DFT results

Q: What does r2SCAN+rVV10 with HSE06 band edges give for the S$_{O}$ defect in Cd(CH$_{4}$N$_{2}$S)$_{2}$(SCN)$_{2}$·2H$_{2}$O in P$\bar{1}$ (Δμ from equilibrium with the host's decomposition products) (remark: further charges may be stable)?
A: The formation energy (E$_{F}$ = E$_{g}$/2) is 0.55 eV.

Q: What does r²SCAN give for the (100) surface of CaLaAl3O7 in Cmm2 (ending in half a plane of O over AlO, from the bulk band edges)?
A: The E$_{vac}$ − E$_{VBM}$ is 6.58 eV.